First-principles data

Calculations on the V_O–B_Mg pair in periclase (MgO) (charge 0, spin 1/2, about Cs symmetry, nucleus: Mg with 5 O at 2.04 to 2.11 Å, 3.9 Å from the atom with the most spin) with PBEsol on HSE06 geometries yield a ²⁵Mg nuclear quadrupole coupling constant of 2.24 MHz and a spin-up minus spin-down electron count in the atom's Voronoi cell of 0.100 electrons.